rev-vdW-DF2 run on NiRh2MgC (P4/mmm, tetragonal) finished: E_form = -0.27 eV/atom
PET-OMat-S (machine-learned potential) run on ordered Sc0.5In0.5N (P3m1, trigonal) finished: E_form = -0.83 eV/atom
r2SCAN meta-GGA run on CoFe2 (I4/mmm, tetragonal) finished: D(E) averaged from about 0.2 eV below to about 0.2 eV above EF = 0.345 states/eV per atom, average electron speed at the Fermi level = 6.093 10⁵ m/s, spin polarization ratio near the Fermi energy = -18.61 %, maximum site-projected spin moment = 2.936 μ_B
WC run on Al4NAs2Sb (I-4), on the lattice of Ga4NAs2Sb finished: theoretical electronic band gap = 0.00 eV
evGW0@r²SCAN run on HfLi2Rb2Se4 (C222, orthorhombic) finished: theoretical electronic band gap = 4.56 eV
DFT (PBEsol) run on L12 GaNi3 finished: D(E) averaged from about 0.2 eV below to about 0.2 eV above EF = 0.924 states/eV per atom, average electron speed at the Fermi level = 2.367 10⁵ m/s, spin polarization ratio near the Fermi energy = -39.95 %, maximum site-projected spin moment = 0.272 μ_B
HSE06 hybrid DFT run on Sb2S5 (Fdd2, orthorhombic) finished: theoretical smallest direct gap = 3.019 eV
OFR2 run on Pt5AlP (P4/mmm) finished: volume per atom = 14.8 Å3/atom
PET-OMat-S (machine-learned potential) run on NiPdCaP2 (I-4m2, tetragonal) finished: elastic stiffness constant C44 = 61.51 GPa, VRH Poisson's ratio = 0.309, longitudinal sound velocity vl (polycrystalline) = 5.624 km/s, S-wave velocity of the polycrystalline material = 2.959 km/s, Debye temperature from elastic wave velocities = 393.2 K
r2SCAN meta-GGA run on In5P3AsSb (R3m, rhombohedral) finished: length of lattice vector a = 4.293 Å, c-axis lattice parameter = 52.77 Å, D_calc = 5.108 g/cc, ⟨dNN⟩ = 2.598 Å
vdW-DF-cx run on NiV3Hf2 (R-3m, rhombohedral) finished: theoretical electronic band gap = 0.00 eV
N12 run on Ge2Sn4Se5Te (P3m1, trigonal), -1% biaxial strain in the (11-20) plane finished: volume per atom = 26.1 Å3/atom
rMS-RPBEl run on WTaN2 (Pmn21, orthorhombic) finished: volume per atom = 12.4 Å3/atom
rVV10 run on CuTlS (P4/nmm, tetragonal), on the lattice of TlCuSe (remark: without LO-TO splitting) finished: top zone-centre optical mode = 223 cm⁻¹
PET-MAD-S 1.6 (machine-learned potential) run on Ga2Cu3Y (Cmmm, orthorhombic) finished: K0 = 105 GPa
r²SCAN+D4 run on ordered Al0.5In0.5O (I4mm, tetragonal), +1% uniaxial strain along [110] (remark: without LO-TO splitting) finished: top zone-centre optical mode = 637 cm⁻¹